| compound | space group | system | functional | remark | result | measured |
|---|---|---|---|---|---|---|
| Pb2HgSTe2 | Imm2 | - | DFT (r2SCAN) | - | lowest optical phonon at the zone centre (negative if imaginary) -52.16 cm⁻¹ | - |
| SrTiSb | I4/mmm | +1% biaxial strain in the (110) plane | hybrid DFT (HSE06) | - | lowest optical phonon at the zone centre (negative if imaginary) 80.52 cm⁻¹ | - |
| mohite (dicopper tin trisulfide) | - | -0.5% [001] uniaxial strain | DFT (r2SCAN) | - | lowest optical phonon at the zone centre (negative if imaginary) 56.47 cm⁻¹ | - |
| orthorhombic SeSi₂ | No. 63 | under an applied pressure of 2 GPa | vdW-DF-C09 | - | lowest optical phonon at the zone centre (negative if imaginary) 41.77 cm⁻¹ | - |
| orthorhombic ordered InP₀.₂As₀.₆Sb₀.₂ | No. 44 | - | GFN1-xTB (tight binding) | - | lowest optical phonon at the zone centre (negative if imaginary) -26.75 cm⁻¹ | - |
| SrSiO3 | Pm-3m | - | AM05 | - | lowest optical phonon at the zone centre (negative if imaginary) 242.8 cm⁻¹; mean electronic relative permittivity 3.962; long-wavelength refractive index (mean over directions) 1.990; birefringence (extraordinary less ordinary index) 0.000 | SrSiO3 (monoclinic): refractive index 1.637 (at 589 nm, larger of two listed indices) |
| orthorhombic AuCuZr₂ | No. 25 | - | PET-OMat-S (machine-learned potential) | - | lowest optical phonon at the zone centre (negative if imaginary) 76.41 cm⁻¹ | - |
| MgGa2HfO6 | R3 | - | DFT (r2SCAN) | - | lowest optical phonon at the zone centre (negative if imaginary) 144.2 cm⁻¹ | - |
| monoclinic HfO₄Zn₂ | No. 12 | (010) plane strained biaxially by -0.5% | DFT (r2SCAN) | - | lowest optical phonon at the zone centre (negative if imaginary) 83.52 cm⁻¹ | - |
| tetragonal CoPt₈ | No. 139 | under an applied pressure of 5 GPa | DFT-PBEsol | - | lowest optical phonon at the zone centre (negative if imaginary) 96.72 cm⁻¹ | - |
| rhombohedral BeS₃Te₂Zn₄ | No. 160 | (101̄0) plane strained biaxially by -1% | hybrid DFT (HSE06) | - | lowest optical phonon at the zone centre (negative if imaginary) 34.34 cm⁻¹ | - |
| rhombohedral F₆IrLu | No. 148 | - | BLYP | - | lowest optical phonon at the zone centre (negative if imaginary) 113.9 cm⁻¹ | - |
| pyrite-type silicon(IV) oxide | - | under an applied pressure of 1.5 GPa | AM05 | - | lowest optical phonon at the zone centre (negative if imaginary) 321.6 cm⁻¹; mean electronic relative permittivity 4.012; long-wavelength refractive index (mean over directions) 2.003; birefringence (extraordinary less ordinary index) 0.000 | SiO2 (amorphous) at ambient pressure: electronic permittivity 2.15 (high-frequency dielectric constant), refractive index 1.46 (glass); SiO2 (phase not stated) at ambient pressure: size of the birefringence 0.009 |
| rhombohedral AuBiS₂ | No. 166 | - | DFT-PBEsol | - | lowest optical phonon at the zone centre (negative if imaginary) 42.89 cm⁻¹; mean electronic relative permittivity 9.936; long-wavelength refractive index (mean over directions) 3.152 | - |
| TiNbSi | P4/nmm | - | DFT-PBEsol | - | lowest optical phonon at the zone centre (negative if imaginary) 140.2 cm⁻¹ | - |
| orthorhombic PdSi₂Zr₂ | No. 71 | - | hybrid DFT (HSE06) | - | lowest optical phonon at the zone centre (negative if imaginary) 138.5 cm⁻¹ | - |
| KIrS2 | R3m | - | DFT-PBEsol | - | lowest optical phonon at the zone centre (negative if imaginary) 104.9 cm⁻¹ | - |
| tetragonal rubidium tetrafluorozincate (Rb₂ZnF₄) | No. 139 | with the lattice vectors of Rb₂CdF₄ | DFT (r2SCAN) | doubtful: two programs disagree under PBEsol | lowest optical phonon at the zone centre (negative if imaginary) 57.69 cm⁻¹ | - |
| orthorhombic AsCa₂MgP | No. 36 | (010) plane strained biaxially by +0.8% | DFT (r2SCAN) | - | lowest optical phonon at the zone centre (negative if imaginary) 98.45 cm⁻¹; mean electronic relative permittivity 7.412; long-wavelength refractive index (mean over directions) 2.723 | - |
| Y2ZnGe3 | P-6m2 | - | PET-OMAD-S (machine-learned potential) | - | lowest optical phonon at the zone centre (negative if imaginary) 57.57 cm⁻¹ | - |
| Be2SSe | P-4m2 | at 4.5 GPa | DFT-PBEsol | - | lowest optical phonon at the zone centre (negative if imaginary) 177.6 cm⁻¹ | - |
| orthorhombic ordered MgS₀.₂Se₀.₈ | No. 71 | - | DFT-PBEsol | - | lowest optical phonon at the zone centre (negative if imaginary) 88.72 cm⁻¹; mean electronic relative permittivity 6.449; long-wavelength refractive index (mean over directions) 2.540 | - |
| tetragonal Co₂GaMg₃ | No. 123 | - | HSE03 | doubtful: it relaxed to a cell whose proportions differ from the given one's by over 8% | lowest optical phonon at the zone centre (negative if imaginary) 98.02 cm⁻¹ | - |
| In4AlSb5 | R3m | - | DFT-PBEsol | - | lowest optical phonon at the zone centre (negative if imaginary) 25.24 cm⁻¹ | - |
| InTlAl3Sb5 | Imm2 | - | DFT (LDA) | - | lowest optical phonon at the zone centre (negative if imaginary) 29.23 cm⁻¹ | - |
| tetragonal HfMnRhTi | No. 99 | - | hybrid DFT (HSE06) | - | lowest optical phonon at the zone centre (negative if imaginary) 121.3 cm⁻¹ | - |
| triclinic Al₂AsPSe₈ | No. 1 | with the lattice vectors of Sc₂AsPSe₈ | SevenNet-0+D3(BJ) (machine-learned potential) | - | lowest optical phonon at the zone centre (negative if imaginary) 32.00 cm⁻¹ | - |
| SrZn2GaSi | I4mm | +2.4% uniaxial strain along [100] | DFT-PBEsol | - | lowest optical phonon at the zone centre (negative if imaginary) 71.50 cm⁻¹ | - |
| tetragonal Ag₃Bi₄ZnZr₄ | No. 107 | - | DFT-PBEsol | - | lowest optical phonon at the zone centre (negative if imaginary) 56.96 cm⁻¹ | - |
| orthorhombic Al₂PdZr | No. 63 | - | DFT-PBEsol | - | lowest optical phonon at the zone centre (negative if imaginary) 108.0 cm⁻¹; electron-phonon coupling constant λ 0.307; electrons' mean free path at 300 K 8.193 nm | - |
| Pb2Cd2SSe3 | Pm | - | PET-MAD-S 1.6 (machine-learned potential) | - | lowest optical phonon at the zone centre (negative if imaginary) 35.90 cm⁻¹ | - |
| MoIr3 | P63/mmc | - | PET-OMat-S (machine-learned potential) | - | lowest optical phonon at the zone centre (negative if imaginary) 82.13 cm⁻¹ | - |